Computed values

compound & space group & case & method & mean NN distance [Å] & slab thickness d between the centres of the outermost atoms [Å] & shortest interatomic distance [Å] \\
\hline
CsKO & F-43m & (110) surface, 11.7 Å film & LDA & 2.620 & 9.973 & 2.545 \\
monoclinic InAl$_2$AsBi$_2$ (010) & No. 8 & 8.9 Å film & r2SCAN & 2.584 & 7.490 & 2.418 \\